Simulation summary

[r2SCAN+rVV10] BiThNTe₂ (space group #129): dNN(Th–N) = 2.39 Å, dNN(Bi–Te) = 2.86 Å
[r2SCAN meta-GGA] AgInSn (space group #8): plasma frequency = 5.42 eV, rms electron group velocity at EF = 9.72 ×10⁵ m/s, resistivity–mean free path product (ρλ) = 17.3 ×10⁻¹⁶ Ω m², minimum unscreened plasma frequency = 4.17 eV, plasma frequency along the direction where it is highest = 5.96 eV, electrical resistivity times electron mean free path (ρ·λ) for transport along the best axis = 14.3 ×10⁻¹⁶ Ω m²
[r2SCAN+rVV10] Bi₂ZnS₄ (space group #227): dNN(Zn–S) = 2.37 Å, dNN(Bi–S) = 2.81 Å
[r2SCAN meta-GGA] Ba₂Zn₄Ga₃Sn (space group #115): average Bader volume per Ba atom = 26.4 Å3, average Bader volume per Zn atom = 19.6 Å3, average Bader volume per Ga atom = 22.9 Å3, average Bader volume per Sn atom = 27.9 Å3
[r2SCAN meta-GGA] Cs₂RbGaF₆ (space group #225): formation energy relative to the convex hull = 0.0 meV per atom, E_coh per atom = 4.09 eV per atom, ρ = 4.63 g/cm3
[r2SCAN+rVV10 shifted to the HSE06 gap] AgBi5S8 (space group F-43m): refractive index n (λ → ∞) = 3.13, high-frequency dielectric constant ε∞ = 9.78, refractive index at 589 nm = 3.76, direct absorption onset at α = 1 μm⁻¹ = 2.22 eV, calculated onset–gap separation (E_onset − E_gap) = 0.14 eV, direct absorption onset at α = 10 μm⁻¹ = 2.35 eV
[r2SCAN meta-GGA] NiGeAs (space group #31): shear modulus G = 74.4 GPa, Young's modulus E = 185 GPa, negative ratio of transverse to axial strain = 0.25, ρ = 7.30 g/cm3, bulk modulus of elasticity = 118 GPa, universal anisotropy index A^U = 1.4
[r2SCAN+rVV10] Tl₆MnTaS₈ (space group #215): V/N = 27.1 A^3/atom
[r2SCAN meta-GGA] SrLaON (space group P4/mmm): magnitude of the La quadrupole coupling constant = 73.1 MHz, maximum lanthanum nuclear quadrupole resonance (NQR) frequency = 15.7 MHz, electric field gradient Vzz at O = 0.24 ×10²¹ V/m², η of the EFG at O = 0.00, magnitude of the O quadrupole coupling constant = 0.148 MHz, maximum oxygen nuclear quadrupole resonance (NQR) frequency = 0.044 MHz
[r2SCAN+rVV10] Y5As4Te (space group Immm): calculated energy gap including spin-orbit interaction = 0.00 eV
[r2SCAN+rVV10] Ba₄CaTe₅ (space group #166): ΔE(VB1–VB2) = 0.02 eV
[r2SCAN meta-GGA] Pd₆BiSe₂ (space group #107): heat of formation = -0.23 eV per atom